NaMnBrF2 (P2_1/m) by r²SCAN+U -> E_form -2.44 eV per atom
AgGe3Te4 (Pm) by r²SCAN+rVV10 -> EFG tensor eigenvalue Vzz for Ag 0.47 ×10²¹ V/m², EFG asymmetry parameter η at the Ag site 0.61
CsCl-type YTl (Pm-3m) by r2SCAN -> ε2 at 0.5 eV excluding the intraband (Drude) term 16, ε2 at 0.75 eV excluding the intraband (Drude) term 36, ε2 at 1 eV excluding the intraband (Drude) term 51, ε2 at 1.25 eV excluding the intraband (Drude) term 38, ε2 at 1.5 eV excluding the intraband (Drude) term 28, ε2 at 2 eV excluding the intraband (Drude) term 26
SrCrN3 (P21/m) by r2SCAN -> E_form -0.72 eV per atom
TlCuHfS3 (Cmcm) by r2SCAN -> elastic constant C11 124 GPa, elastic constant C12 23.4 GPa, elastic constant C13 19.9 GPa, elastic constant C22 57.9 GPa, elastic constant C23 22.7 GPa, elastic constant C33 151 GPa
MgZn (Pmma) by r2SCAN -> volume per atom 17.3 Å³/atom
Ba2SrTeO6 (R-3) by r2SCAN -> density 6.12 g/cm3
Na2B2O4(OH)4·6H2O (P-1) by HSE06 -> calculated band gap 6.49 eV
RbAuH (Cmmm) by HSE06 -> calculated band gap 0.81 eV
ScZr4TiSi4 (P4/m) by r2SCAN -> EFG tensor eigenvalue Vzz for Si 2.16 ×10²¹ V/m², EFG asymmetry parameter η at the Si site 0.16
CeCrB4 (Pbam) by r2SCAN -> Drude plasma frequency 1.78 eV, root-mean-square Fermi velocity 1.40 ×10⁵ m/s, ρ0 × λ 23.0 ×10⁻¹⁶ Ω m², minimum unscreened plasma frequency 1.15 eV, maximum plasma frequency 2.46 eV, product of resistivity and electron mean free path along the most favourable axis 12.7 ×10⁻¹⁶ Ω m²
Ba3P2O2S6 (P-3m1) by r²SCAN+rVV10 -> nearest-neighbour P–O distance 1.52 Å, nearest-neighbour P–S distance 2.05 Å, nearest-neighbour Ba–O distance 2.62 Å, nearest-neighbour Ba–S distance 3.12 Å
Cs2NaLiTe2 (P-4m2) by r²SCAN+rVV10 -> formation energy relative to the convex hull 16 meV atom⁻¹, cohesive energy per atom 2.79 eV per atom, density 4.09 g/cm3, ΔHf (incl. SOC) -1.235 eV per atom
Cu6TaNbS8 (P-4m2) by HSE06 -> calculated electronic band gap Eg with SOC included 2.66 eV
Pb4SnSe5 (R-3m) by r²SCAN+rVV10 -> average electron effective mass 0.15 m_0
Y4RuRh (I41/amd) by r2SCAN -> 4d orbital population per Y atom (occupied states) 1.9, yttrium 4d band centre (filled states only, Fermi level at zero) -1.92 eV, 4d orbital population per Ru atom (occupied states) 7.6, ruthenium 4d band centre (filled states only, Fermi level at zero) -1.96 eV, 4d orbital population per Rh atom (occupied states) 8.5, rhodium 4d band centre (filled states only, Fermi level at zero) -2.71 eV
La2PdSn4 (Amm2) by r2SCAN -> g(EF) 0.39 per eV per atom
TaAgAl2 (P4/mmm) by r2SCAN -> EFG tensor eigenvalue Vzz for Al 3.15 ×10²¹ V/m², EFG asymmetry parameter η at the Al site 0.15, magnitude of e²qQ/h at the Al site 11.2 MHz, Al NQR frequency ν_NQR (highest line) 3.33 MHz
Zr3S4 (Cmmm) by r2SCAN -> 4d orbital population per Zr atom (occupied states) 3.0, 3p orbital population per S atom (occupied states) 4.6, sulfur 3p band centre (filled states only, Fermi level at zero) -5.06 eV
SrCoGa3 (P63/mmc) by r2SCAN -> nearest-neighbour Co–Ga distance 2.26 Å, nearest-neighbour Sr–Ga distance 3.15 Å
Ba4Cu3Ag (Pmm2) by r2SCAN -> volume per atom 34.7 Å³/atom
Ca3Mg2Pt3In (Amm2) by r2SCAN -> CIELAB lightness L* 84, CIELAB a* -6, b* value 16, chroma C* 17
ScTiNi2H6 (Amm2) by r2SCAN -> g(EF) 0.31 per eV per atom
NbAs (Cmcm) by r2SCAN -> nearest-neighbour Nb–As distance 2.58 Å
Y6CoBi2 (Imm2) by r²SCAN+rVV10 -> volume per atom 27.8 Å³/atom
Y3CuGa3Ge2 (P-62m) by r2SCAN -> 450 nm reflectance 58 %, 550 nm reflectance 51 %, 633 nm reflectance 53 %, 650 nm reflectance 53 %
Mg2Ni3Zn (P6_3/mmc) by r2SCAN -> g(EF) 0.69 per eV per atom
Ca3Ce2PaN6 (C2/m) by r2SCAN -> Ce atomic magnetic moment μ(Ce) 0.47 Bohr magnetons
K2MnTiS4 (Fddd) by r²SCAN+rVV10 -> EFG tensor eigenvalue Vzz for S 2.06 ×10²¹ V/m², EFG asymmetry parameter η at the S site 0.14, magnitude of e²qQ/h at the S site 3.46 MHz, S NQR frequency ν_NQR (highest line) 1.74 MHz
UPuN2 (R-3m) by r2SCAN -> EFG tensor eigenvalue Vzz for N -0.11 ×10²¹ V/m², EFG asymmetry parameter η at the N site 0.00, magnitude of e²qQ/h at the N site 0.054 MHz, N NQR frequency ν_NQR (highest line) 0.040 MHz
LiIn(CN2)2 (Pbcn) by r2SCAN -> G-modulus 25.6 GPa, elastic modulus 68.8 GPa, Poisson's ratio 0.34, density 3.54 g/cm3, bulk modulus of elasticity 61.7 GPa, universal anisotropy index A^U 4.9
ScRu2Sn2 (Pmmn) by r2SCAN -> mean Bader basin volume V_Bader of Sc 10.8 Å^3, mean Bader basin volume V_Bader of Ru 21.3 Å^3, mean Bader basin volume V_Bader of Sn 21.1 Å^3